Computed values

C2H4 adsorbed on Si/Ti-terminated C54-TiSi2(131) (axes a < b < c) / optB88-vdW//rev-vdW-DF2 (remark: the same calculation in rev-vdW-DF2 missed its lab check on binding energies) / adsorption Gibbs free energy ΔG_ads(T, p) at T = 200 °C and p = 10 Pa, harmonic approximation: -0.02 eV / adsorption Gibbs free energy ΔG_ads(T, p) at T = 300 °C and p = 10 Pa, harmonic approximation: 0.25 eV / adsorption Gibbs free energy ΔG_ads(T, p) at T = 400 °C and p = 10 Pa, harmonic approximation: 0.51 eV
MoOCl2 adsorbed on the Si-terminated (112) surface of tetragonal MoSi2 / rev-vdW-DF2 (remark: this method missed its lab check on binding energies; some starts fell apart, so it may be short-lived) / adsorption Gibbs free energy ΔG_ads(T, p) at T = 200 °C and p = 10 Pa, harmonic approximation: -2.58 eV / adsorption Gibbs free energy ΔG_ads(T, p) at T = 300 °C and p = 10 Pa, harmonic approximation: -2.28 eV / adsorption Gibbs free energy ΔG_ads(T, p) at T = 400 °C and p = 10 Pa, harmonic approximation: -1.98 eV
SiF2I2 adsorbed on the Co/Si termination of CoSi(100) / rev-vdW-DF2 (remark: this method missed its lab check on binding energies) / adsorption Gibbs free energy ΔG_ads(T, p) at T = 200 °C and p = 10 Pa, harmonic approximation: 0.07 eV / adsorption Gibbs free energy ΔG_ads(T, p) at T = 300 °C and p = 10 Pa, harmonic approximation: 0.33 eV / adsorption Gibbs free energy ΔG_ads(T, p) at T = 400 °C and p = 10 Pa, harmonic approximation: 0.59 eV
CH3F adsorbed on Al/Ir-terminated IrAl(110) / r²SCAN+rVV10//rev-vdW-DF2 (remark: the same calculation in rev-vdW-DF2 missed its lab check on binding energies) / adsorption Gibbs free energy ΔG_ads(T, p) at T = 200 °C and p = 10 Pa, harmonic approximation: 0.69 eV / adsorption Gibbs free energy ΔG_ads(T, p) at T = 300 °C and p = 10 Pa, harmonic approximation: 0.90 eV / adsorption Gibbs free energy ΔG_ads(T, p) at T = 400 °C and p = 10 Pa, harmonic approximation: 1.10 eV
CH3NCH2 on the Si-terminated PtSi(011) surface (axes b < a < c) / rev-vdW-DF2 (remark: this method missed its lab check on binding energies) / adsorption Gibbs free energy ΔG_ads(T, p) at T = 200 °C and p = 10 Pa, harmonic approximation: -0.63 eV / adsorption Gibbs free energy ΔG_ads(T, p) at T = 300 °C and p = 10 Pa, harmonic approximation: -0.37 eV / adsorption Gibbs free energy ΔG_ads(T, p) at T = 400 °C and p = 10 Pa, harmonic approximation: -0.10 eV
CO2 adsorbed on Rh(111) / rev-vdW-DF2 (remark: this method missed its lab check on binding energies) / adsorption Gibbs free energy ΔG_ads(T, p) at T = 200 °C and p = 10 Pa, harmonic approximation: 0.77 eV / adsorption Gibbs free energy ΔG_ads(T, p) at T = 300 °C and p = 10 Pa, harmonic approximation: 0.96 eV / adsorption Gibbs free energy ΔG_ads(T, p) at T = 400 °C and p = 10 Pa, harmonic approximation: 1.14 eV
AlH3(N(CH3)3)/Ru(0001) / r²SCAN+rVV10//rev-vdW-DF2 (remark: the same calculation in rev-vdW-DF2 missed its lab check on binding energies) / adsorption Gibbs free energy ΔG_ads(T, p) at T = 200 °C and p = 10 Pa, harmonic approximation: -3.41 eV / adsorption Gibbs free energy ΔG_ads(T, p) at T = 300 °C and p = 10 Pa, harmonic approximation: -3.14 eV / adsorption Gibbs free energy ΔG_ads(T, p) at T = 400 °C and p = 10 Pa, harmonic approximation: -2.88 eV
AlBr2I adsorbed on Al-terminated γ-TiAl(110) / rev-vdW-DF2 (remark: this method missed its lab check on binding energies) / adsorption Gibbs free energy ΔG_ads(T, p) at T = 200 °C and p = 10 Pa, harmonic approximation: -0.83 eV / adsorption Gibbs free energy ΔG_ads(T, p) at T = 300 °C and p = 10 Pa, harmonic approximation: -0.56 eV / adsorption Gibbs free energy ΔG_ads(T, p) at T = 400 °C and p = 10 Pa, harmonic approximation: -0.29 eV
HCHO/Mo(321) / RPBE//rev-vdW-DF2 (remark: the same calculation in rev-vdW-DF2 missed its lab check on binding energies) / adsorption Gibbs free energy ΔG_ads(T, p) at T = 200 °C and p = 10 Pa, harmonic approximation: -0.48 eV / adsorption Gibbs free energy ΔG_ads(T, p) at T = 300 °C and p = 10 Pa, harmonic approximation: -0.22 eV / adsorption Gibbs free energy ΔG_ads(T, p) at T = 400 °C and p = 10 Pa, harmonic approximation: 0.03 eV
Al(CH3CH(CH2)CH3)2(EtCp) adsorbed on Al/Ni-terminated NiAl(110) / rev-vdW-DF2 (remark: this method missed its lab check on binding energies; some starts fell apart, so it may be short-lived) / adsorption Gibbs free energy ΔG_ads(T, p) at T = 200 °C and p = 10 Pa, harmonic approximation: 0.23 eV / adsorption Gibbs free energy ΔG_ads(T, p) at T = 300 °C and p = 10 Pa, harmonic approximation: 0.54 eV / adsorption Gibbs free energy ΔG_ads(T, p) at T = 400 °C and p = 10 Pa, harmonic approximation: 0.84 eV
adsorbed CH3CCH on Si-terminated TaSi2(10-12) / r²SCAN+rVV10//rev-vdW-DF2 (remark: the same calculation in rev-vdW-DF2 missed its lab check on binding energies) / adsorption Gibbs free energy ΔG_ads(T, p) at T = 200 °C and p = 10 Pa, harmonic approximation: -1.35 eV / adsorption Gibbs free energy ΔG_ads(T, p) at T = 300 °C and p = 10 Pa, harmonic approximation: -1.08 eV / adsorption Gibbs free energy ΔG_ads(T, p) at T = 400 °C and p = 10 Pa, harmonic approximation: -0.81 eV
surface-bound CH3NCH2 on aluminum-terminated θ-CuAl2(001) / r²SCAN+rVV10//rev-vdW-DF2 (remark: the same calculation in rev-vdW-DF2 missed its lab check on binding energies) / adsorption Gibbs free energy ΔG_ads(T, p) at T = 200 °C and p = 10 Pa, harmonic approximation: -1.29 eV / adsorption Gibbs free energy ΔG_ads(T, p) at T = 300 °C and p = 10 Pa, harmonic approximation: -1.01 eV / adsorption Gibbs free energy ΔG_ads(T, p) at T = 400 °C and p = 10 Pa, harmonic approximation: -0.74 eV
AlH2(MeCp) adsorbed on Al/Sc-terminated Al3Sc(111) / rev-vdW-DF2 (remark: this method missed its lab check on binding energies; some starts fell apart, so it may be short-lived) / adsorption Gibbs free energy ΔG_ads(T, p) at T = 200 °C and p = 10 Pa, harmonic approximation: -0.41 eV / adsorption Gibbs free energy ΔG_ads(T, p) at T = 300 °C and p = 10 Pa, harmonic approximation: -0.13 eV / adsorption Gibbs free energy ΔG_ads(T, p) at T = 400 °C and p = 10 Pa, harmonic approximation: 0.14 eV
surface-bound MoOCl3 on (001)-oriented, Mo/N-terminated beta-phase Mo2N / RPBE//rev-vdW-DF2 (remark: the same calculation in rev-vdW-DF2 missed its lab check on binding energies) / adsorption Gibbs free energy ΔG_ads(T, p) at T = 200 °C and p = 10 Pa, harmonic approximation: -2.06 eV / adsorption Gibbs free energy ΔG_ads(T, p) at T = 300 °C and p = 10 Pa, harmonic approximation: -1.73 eV / adsorption Gibbs free energy ΔG_ads(T, p) at T = 400 °C and p = 10 Pa, harmonic approximation: -1.41 eV
HI on (010)-oriented NiSi with a mixed Ni/Si terminating layer (crystal axes chosen so that b < a < c) / rev-vdW-DF2 (remark: this method missed its lab check on binding energies) / adsorption Gibbs free energy ΔG_ads(T, p) at T = 200 °C and p = 10 Pa, harmonic approximation: 0.63 eV / adsorption Gibbs free energy ΔG_ads(T, p) at T = 300 °C and p = 10 Pa, harmonic approximation: 0.85 eV / adsorption Gibbs free energy ΔG_ads(T, p) at T = 400 °C and p = 10 Pa, harmonic approximation: 1.06 eV
CO on Ni-terminated delta-Ni2Si(100) (axes b < a < c) / r²SCAN+rVV10//rev-vdW-DF2 (remark: the same calculation in rev-vdW-DF2 missed its lab check on binding energies) / adsorption Gibbs free energy ΔG_ads(T, p) at T = 200 °C and p = 10 Pa, harmonic approximation: -0.87 eV / adsorption Gibbs free energy ΔG_ads(T, p) at T = 300 °C and p = 10 Pa, harmonic approximation: -0.65 eV / adsorption Gibbs free energy ΔG_ads(T, p) at T = 400 °C and p = 10 Pa, harmonic approximation: -0.43 eV
CH3NCH2 adsorbed on the Al/Co termination of CoAl(110) / RPBE//rev-vdW-DF2 (remark: the same calculation in rev-vdW-DF2 missed its lab check on binding energies) / adsorption Gibbs free energy ΔG_ads(T, p) at T = 200 °C and p = 10 Pa, harmonic approximation: 0.40 eV / adsorption Gibbs free energy ΔG_ads(T, p) at T = 300 °C and p = 10 Pa, harmonic approximation: 0.68 eV / adsorption Gibbs free energy ΔG_ads(T, p) at T = 400 °C and p = 10 Pa, harmonic approximation: 0.96 eV
Rh(CH2CHCH2)(CO)2 adsorbed on Al/Rh-terminated RhAl(110) / optB88-vdW//rev-vdW-DF2 (remark: the same calculation in rev-vdW-DF2 missed its lab check on binding energies) / adsorption Gibbs free energy ΔG_ads(T, p) at T = 200 °C and p = 10 Pa, harmonic approximation: -1.42 eV / adsorption Gibbs free energy ΔG_ads(T, p) at T = 300 °C and p = 10 Pa, harmonic approximation: -1.13 eV / adsorption Gibbs free energy ΔG_ads(T, p) at T = 400 °C and p = 10 Pa, harmonic approximation: -0.83 eV
MoH2Cp2 adsorbed on Si-terminated Mo3Si(110) / optB88-vdW//rev-vdW-DF2 (remark: the same calculation in rev-vdW-DF2 missed its lab check on binding energies) / adsorption Gibbs free energy ΔG_ads(T, p) at T = 200 °C and p = 10 Pa, harmonic approximation: -0.13 eV / adsorption Gibbs free energy ΔG_ads(T, p) at T = 300 °C and p = 10 Pa, harmonic approximation: 0.15 eV / adsorption Gibbs free energy ΔG_ads(T, p) at T = 400 °C and p = 10 Pa, harmonic approximation: 0.43 eV
Al(CH3CH(CH2)CH3)2Cp adsorbed on Al-terminated Al3Ti(110) / optB88-vdW//rev-vdW-DF2 (remark: the same calculation in rev-vdW-DF2 missed its lab check on binding energies) / adsorption Gibbs free energy ΔG_ads(T, p) at T = 200 °C and p = 10 Pa, harmonic approximation: 0.45 eV / adsorption Gibbs free energy ΔG_ads(T, p) at T = 300 °C and p = 10 Pa, harmonic approximation: 0.74 eV / adsorption Gibbs free energy ΔG_ads(T, p) at T = 400 °C and p = 10 Pa, harmonic approximation: 1.03 eV
Si(CH3)3(OC(CF3)(CHC(CF3)(O))) adsorbed on Ir(111) / optB88-vdW//rev-vdW-DF2 (remark: the same calculation in rev-vdW-DF2 missed its lab check on binding energies) / adsorption Gibbs free energy ΔG_ads(T, p) at T = 200 °C and p = 10 Pa, harmonic approximation: -0.52 eV / adsorption Gibbs free energy ΔG_ads(T, p) at T = 300 °C and p = 10 Pa, harmonic approximation: -0.18 eV / adsorption Gibbs free energy ΔG_ads(T, p) at T = 400 °C and p = 10 Pa, harmonic approximation: 0.17 eV
BH2Cl adsorbed on W(110) / rev-vdW-DF2 (remark: this method missed its lab check on binding energies) / adsorption Gibbs free energy ΔG_ads(T, p) at T = 200 °C and p = 10 Pa, harmonic approximation: -1.58 eV / adsorption Gibbs free energy ΔG_ads(T, p) at T = 300 °C and p = 10 Pa, harmonic approximation: -1.31 eV / adsorption Gibbs free energy ΔG_ads(T, p) at T = 400 °C and p = 10 Pa, harmonic approximation: -1.05 eV
adsorbed TaCl4 on Al-terminated Al3Ta(110) / rev-vdW-DF2 (remark: this method missed its lab check on binding energies; the program warned about an electronic state) / adsorption Gibbs free energy ΔG_ads(T, p) at T = 200 °C and p = 10 Pa, harmonic approximation: -1.89 eV / adsorption Gibbs free energy ΔG_ads(T, p) at T = 300 °C and p = 10 Pa, harmonic approximation: -1.60 eV / adsorption Gibbs free energy ΔG_ads(T, p) at T = 400 °C and p = 10 Pa, harmonic approximation: -1.32 eV
adsorbed SiF2 on Si-terminated NbSi2(10-12) / r²SCAN+rVV10//rev-vdW-DF2 (remark: the same calculation in rev-vdW-DF2 missed its lab check on binding energies) / adsorption Gibbs free energy ΔG_ads(T, p) at T = 200 °C and p = 10 Pa, harmonic approximation: -0.89 eV / adsorption Gibbs free energy ΔG_ads(T, p) at T = 300 °C and p = 10 Pa, harmonic approximation: -0.65 eV / adsorption Gibbs free energy ΔG_ads(T, p) at T = 400 °C and p = 10 Pa, harmonic approximation: -0.41 eV